We ran B3LYP-D4/C-PCM on the intermediate (local minimum) of Sc-O bond breaking in Sc(OH)₂(H₂O)-OSc(OH)₂(H₂O) (Sc₂O₃ cluster model) by HF and H₃O⁺ in water (3 further explicit waters, etchant at 1 mol/L, its parts already together, a path on which the metal first binds the new group; at this point: with the bond whole and a new group other than water on the metal) and found that its bond angle between the newly attached and departing groups is 166 degrees.

We ran B3LYP-D4/C-PCM on the first intermediate in the aqueous cleavage of the Ge-O bond of Ge(OH)3-OH by HF (3 further explicit waters, etchant at 1 mol/L, associative path; at this point: adduct) and found that its bond angle between the newly attached and departing groups is 177 degrees.